Computed values

We ran RPBE on a perfect crystal of fcc Cu (pulled normal to (513) at 0 K with the lateral lattice held and no shear, in its smallest cell, which allows no slip, tension positive) and found that its normal stress (at 18% strain) is 15.6 GPa, its normal stress (at 21% strain) is 16.3 GPa, its normal stress (at 24% strain) is 16.8 GPa, its normal stress (at 27% strain) is 16.9 GPa, its normal stress (at 30% strain) is 16.9 GPa and its normal stress (at 30.75% strain) is 16.9 GPa.